First-principles data

Within DFT (PBE), ZrPbSr2O6 (P4/mmm) is found to have a theoretical smallest direct gap of 1.147 eV. AlB2P3 (P3m1) (-1% [0001] uniaxial strain) was studied in PW91, where its theoretical smallest direct gap equals 1.515 eV. ordered W0.5Mo0.5S0.25Se1.75 (P3m1) (-1.5% (0001) biaxial strain, out-of-plane dimension fixed) was studied in vdW-DF-cx, where its theoretical smallest direct gap equals 1.464 eV. Within HSEsol, In2Hg3S6 (P3m1) is found to have a theoretical smallest direct gap of 0.180 eV. Within PBE+D3(BJ), Hf4SSe7 (Cm) (+1.2% biaxial strain in the (100) plane) is found to have a theoretical smallest direct gap of 0.481 eV. Within B3LYP, titanium orthosilicate (Cmmm) (-1.5% (001) biaxial strain) is found to have a theoretical smallest direct gap of 3.040 eV. In the lab, Sn3N4 (γ, spinel, Fd-3m) shows a band gap of 1.6 eV (direct, approximate). Within hybrid DFT (HSE06), Sn3N4 (P31c) is found to have a theoretical smallest direct gap of 1.563 eV. Within GLLB-SC, half-Heusler FeTaSb (-1% (001) biaxial strain) is found to have a theoretical smallest direct gap of 2.388 eV.